DFT results

compound, space group, case, functional, remark, result
magnesium vanadium oxide (MgV5O12), C2, +2% [100] uniaxial strain, DFT (PBEsol), -, net magnetization 0.17 Bohr magnetons per atom
VMo2TaSe8, P3m1, -, r²SCAN+rVV10, -, average volume per atom 21.1 Å³ per atom
cubic Heusler GaMn3, -, -, PBEsol+DMFT, not the ground state, max. long-lived d moment (PM state) 3.031 μ_B; max. d-shell μ_inst 3.333 μ_B
C22H14N2, P2_1/c, at p = 1 GPa, DD-RSH-CAM, -, calculated smallest valence-to-conduction band gap at the same k-point 3.549 eV
magnesium tantalum oxide (Mg2Ta2O7), C2/m, "-1.5% strain along [100], no Poisson relaxation", hybrid DFT (HSE06), -, calculated smallest valence-to-conduction band gap at the same k-point 5.525 eV; 50th-percentile optical transition energy 10.53 eV
Ag3PO4, P-43m, -, hybrid DFT (HSE06), -, calculated bandgap energy 1.42 eV
barium mercury copper phosphide (BaHgCu2P2), P-3m1, -, SevenNet-0 (machine-learned potential), doubtful: it relaxed to a cell whose proportions differ from the given one's by over 8%, average volume per atom 20.8 Å³ per atom
NbMo2S3Se3, P3m1, -0.5% uniaxial strain along [1-100], r²SCAN-L, -, DOS within ~0.2 eV of EF 0.321 states/eV per atom
Au4Li3, Immm, -, SevenNet-l3i5 (machine-learned potential), -, E_f -0.48 eV per atom
MgSn3, Pm-3m, -, DFT (PBEsol), -, D_calc 6.326 g/cm³; average nearest-neighbor distance ⟨dNN⟩ 3.281 Å; a-axis length 4.640 Å; average nearest-neighbor distance at the 12-coordinate Sn site 3.281 Å
CuNpSbO, P4/nmm, -, hybrid DFT (HSE06), -, net magnetization 0.88 Bohr magnetons per atom
intermetallic RbMnBi, P4/nmm, -, hybrid DFT (HSE06), -, calculated bandgap energy 1.13 eV
intermetallic SrNi2Ga2, P4/nmm, -, DFT (PBEsol), -, bulk elastic modulus 88 GPa
CTe2, P4_2/mnm, -, HSE06+D3, -, calculated bandgap energy 1.93 eV
platinum tungsten sulfide (PtWS4), C2/m, -, r²SCAN+rVV10, -, average nearest-neighbor distance at the 6-coordinate W site 2.413 Å
intermetallic Fe2PtMn3Ni2, R3m, -, PET-OMat-S (machine-learned potential), -, E_f 0.04 eV per atom
lutetium gallium aluminum phosphide (LuGa2Al4P7), Imm2, at p = 0.5 GPa, DFT (r2SCAN), -, directionally averaged hole effective mass (harmonic mean) 0.527 mₑ
VW3S6Se2, P3m1, at p = 4 GPa, r²SCAN+D3(BJ)-ATM, -, net magnetization 0.08 Bohr magnetons per atom
intermetallic FeAu, R-3m, ferromagnetic (11-20) planes stacked antiferromagnetically, DFT (PBEsol), -, net magnetization 0.00 Bohr magnetons per atom
monoclinic CoGe, C2/m, -, hybrid DFT (HSE06), -, DOS within ~0.2 eV of EF 0.301 states/eV per atom
hafnium gallium oxide (Hf7Ga2O6), C2/m, -, DFT (r2SCAN), -, D_calc 11.64 g/cm³; average nearest-neighbor distance ⟨dNN⟩ 2.221 Å; a-axis length 18.17 Å; b-axis length 3.182 Å; c-axis lattice parameter 7.615 Å; β (conventional cell) 105.9 degrees
intermetallic Fe7Ni2, P-3m1, -, DFT (PBEsol), -, a-axis length 3.981 Å; c-axis lattice parameter 7.274 Å; D_calc 8.456 g/cm³; average nearest-neighbor distance ⟨dNN⟩ 2.418 Å; minimum distance from Ni to its nearest neighbors 2.423 Å; longest center-to-vertex distance in the Ni coordination polyhedron 2.441 Å
calcium rhodium bromide (CaRhBr6), R-3, -, DFT (r2SCAN), -, DOS within ~0.2 eV of EF 0.794 states/eV per atom
Cs2Ca2PAs, P4mm, -, PBEsol+D3(BJ), -, average volume per atom 32.5 Å³ per atom
magnesium gallium tin nitride (MgGa2SnN4), Pmm2, -, HSE12, -, calculated bandgap energy 2.07 eV
intermetallic Fe4MnGa5, P4/mmm, -, MACE-MPA-0 (machine-learned potential), -, E_f -0.08 eV per atom
cobalt rhodium bromide (CoRhBr6), R-3, -, DFT (PBEsol), -, DOS within ~0.2 eV of EF 1.044 states/eV per atom; spin polarisation in the vicinity of the Fermi level -27.48 %; maximum atom-resolved spin moment 2.289 μ_B
intermetallic Y2Au6Al, C2/m, -, SG4, -, DOS within ~0.2 eV of EF 0.412 states/eV per atom
YCuF6, R-3m, -, PBEsol+SOC, doubtful: the gap is so narrow that the bands may be inverted, average electron effective mass 0.97 mₑ
silver nickel aluminum telluride (AgNi2AlTe4), I-42m, cell parameters taken from AgZn2AlTe4, MACE-MPA-0 (machine-learned potential), -, Hill shear modulus 18.10 GPa; Young's modulus E in the Hill approximation 45.14 GPa; stiffness matrix element C11 49.43 GPa; stiffness matrix element C12 22.64 GPa; stiffness matrix element C13 20.32 GPa; stiffness matrix element C33 43.09 GPa
MgZrNi2, P4/mmm, P4/mmm order with 33% unlike pairs, DFT (PBEsol), -, average volume per atom 15.3 Å³ per atom
SrLaCu2Sn12, I4/mmm, -, PET-OMAD-S (machine-learned potential), -, stiffness matrix element C11 78.78 GPa; stiffness matrix element C12 34.21 GPa; stiffness matrix element C13 37.20 GPa; stiffness matrix element C33 87.09 GPa; stiffness matrix element C44 -3.73 GPa